DFT results

formula & space group & method & result \\
\hline
CdMnAl₄Se₈ & P4̄, #81 & r2SCAN+rVV10 & occupation n_4d per Cd atom 10; centre of gravity of the occupied Cd 4d states with respect to the top of the valence band -7.87 eV; occupation n_3d per Mn atom 5.3; centre of gravity of the occupied Mn 3d states with respect to the top of the valence band -2.46 eV; occupation n_3p per Al atom 1.7; occupation n_4p per Se atom 4.7 \\
KHg(CN)₂Cl·H₂O & Pnma, #62 & r2SCAN+rVV10 & occupation n_3p per K atom 6.0; centre of gravity of the occupied K 3p states with respect to the top of the valence band -11.68 eV; occupation n_5d per Hg atom 9.8; centre of gravity of the occupied Hg 5d states with respect to the top of the valence band -6.07 eV; occupation n_2p per C atom 2.6; centre of gravity of the occupied C 2p states with respect to the top of the valence band -3.86 eV \\
Ba2CeAcSe4 & P2/m & r2SCAN+rVV10 & occupation n_5f per Ac atom 0.4; DOS-weighted average of E − EF over occupied Ac 5f states -3.75 eV; occupation n_4p per Se atom 4.9; DOS-weighted average of E − EF over occupied Se 4p states -4.10 eV \\
PtInSn & F4̄3m, #216 & DFT-r2SCAN & occupation n_5s per Sn atom 1.4; DOS-weighted average of E − EF over occupied Sn 5s states -7.53 eV; occupation n_5p per Sn atom 2.5; DOS-weighted average of E − EF over occupied Sn 5p states -3.67 eV \\